Crystal, Space group, Method, θ_D^el [K]
Ag5Pd3, P2/m, PBEsol, 271.7
Ba5As2OTe, P4/mmm, r²SCAN, 207.1